When α-NbPd3 is calculated with r2SCAN + Boltzmann transport with electron-phonon scattering (remark: this method missed its lab check on Hall coefficients for a constant mean free path), the ordinary weak-field Hall coefficient at 295 K (negative if electron-like) (field along a) is 4.42 ×10⁻¹⁰ m³/C, the ordinary weak-field Hall coefficient at 295 K (negative if electron-like) (field along c) is 4.66 ×10⁻¹⁰ m³/C, the ordinary weak-field Hall coefficient at 295 K (negative if electron-like) (averaged over directions) is 4.50 ×10⁻¹⁰ m³/C and the phonon-limited Hall mobility at 295 K (from the means over directions) is 34 cm²/(V s).
When Rh adatom (single) on Rh(111), top layer Rh_3Al in composition is calculated with transition-state theory on RPBE with PBEsol's prefactor (remark: not checked against measurements; the added element's arrangement is assumed), the rate per path of hopping in the easiest direction (25 °C) is 1.3e+06 s⁻¹, the rate per path of hopping in the easiest direction (100 °C) is 2.3e+07 s⁻¹, the rate per path of hopping in the easiest direction (250 °C) is 6.4e+08 s⁻¹ and the rate per path of hopping in the easiest direction (400 °C) is 4.1e+09 s⁻¹.
When gaseous PbCl is calculated with PBE0-D3(BJ) (remark: spin-orbit coupling is treated only roughly), the dipole moment is 3.51 D, the HOMO energy is -4.86 eV, the calculated HOMO-LUMO gap is 1.76 eV, the zero-point energy is 1.9 kJ/mol, the standard entropy at 298 K is 261 J/(mol K) and the harmonic wavenumber of the strongest infrared band is 312 cm-1.
When W at the Σ5 (210)[001] symmetric tilt grain boundary of Ir (fcc) (Ir-site substitution, solute areal density 1.21 nm⁻²) is calculated with PBEsol with spin–orbit coupling + Landauer transport (remark: the same calculation in r2SCAN missed its lab check on pure metals' clean boundaries; may not be converged), the specific resistance added to the clean boundary's is 0.070 fΩ m², the specific resistance is 0.566 fΩ m², the mean electron reflection probability is 52.5 % and the Landauer conductance per area is 0.9281 ×10¹⁵ S/m².
When the third transition state in the aqueous cleavage of the Ge-Ge bond of GeHF2-GeH3 (a cluster model of germanium) by HF (3 further explicit waters, etchant at 1 mol/L, associative path; at this point: H transfer) is calculated with ωB97M-V/SMD//B3LYP-D4, the intrinsic atomic orbital charge on the central Ge is 1.71 e and the intrinsic atomic orbital charge on the leaving Ge is -0.24 e.
When a Mg-on-Sn substitution in rutile SnO2 (charge +1, spin 3/2, about Cs symmetry, nucleus: Sn with 6 O at 2.00 to 2.18 Å, 2.18 Å from the atom with the most spin, mean of 2 alike) is calculated with HSE06 hybrid DFT (remark: a lower, rearranged state exists; the ground state is unsure; the isotropic part lacks core polarization), the isotropic ¹¹⁹Sn hyperfine coupling a is 39.9 MHz and the axial ¹¹⁹Sn hyperfine coupling b (A∥ = a + 2b) is 2.01 MHz.
We ran r2SCAN+rVV10 on the reaction Hf(NMe2)4 → HfC8H24N4(H)* (in which the surface's O-H bond parts, with what it took from the surface in brackets; Hf(NMe2)4 = tetrakis(dimethylamido)hafnium) at a full inhibitor layer of hexamethyldisilazane (bound by SiMe3(NHSiMe3) + H* → SiC3H9* + SiC3H11N; 2.5 per nm²), less one molecule per cell, on amorphous HfO2 surface with an OH density of 6.7 nm⁻² (in-plane cell area 1.19 nm²) (remark: not checked against measurements; a product has no bond to the surface, and might desorb; one patch of a glass that a learned potential made) and found that its reaction energy (from the separated reactants to the adsorbed products) is -1.05 eV.
We ran optB88-vdW//rev-vdW-DF2 on the reaction SiFCH3* → SiCH3* + F* on Ni-terminated δ-Ni2Si(100) (axes b < a < c) (remark: not checked against measurements) and found that its reaction energy (each species adsorbed separately) is 0.29 eV.
When dissociative electron capture by gaseous BCl3(AsH3) to give BCl2(AsH3) + Cl⁻ is calculated with B2GP-PLYP-D3(BJ)//ωB97X-D3(BJ) (remark: not checked against measurements), the thermochemical threshold energy at 0 K is 1.07 eV.
We ran B2GP-PLYP-D3(BJ)//ωB97X-D3(BJ) on the gas-phase dissociative electron attachment e⁻ + SiCl(NMe2)3 → SiCl(NMe2)2⁻ + NMe2 (remark: not checked against measurements) and found that its thermochemical threshold energy at 0 K is 2.65 eV.
When cleavage on the (110) plane of Ag (Fm-3m) (cut between atomic planes 1.45 Å apart) is calculated with r2SCAN meta-GGA, the traction (at a rigid opening of 0.15 Å) is 6.65 GPa, the traction (at a rigid opening of 0.3 Å) is 10.1 GPa, the traction (at a rigid opening of 0.45 Å) is 11.7 GPa, the traction (at a rigid opening of 0.6 Å) is 12.2 GPa, the traction (at a rigid opening of 0.8 Å) is 11.9 GPa and the traction (at a rigid opening of 1.05 Å) is 10.6 GPa.
We ran HSE06 hybrid DFT on a Co-on-Si substitution in 4H-SiC (4H polytype, charge -1, spin 2, on the hexagonal site of Si, about Cs symmetry, nucleus: Si with 4 C at 1.84 to 1.90 Å, 3.08 Å from the atom with the most spin) (remark: the ground state is unsure; the isotropic part lacks core polarization) and found that its isotropic ²⁹Si hyperfine coupling a is -2.65 MHz and its axial ²⁹Si hyperfine coupling b (A∥ = a + 2b) is -0.68 MHz.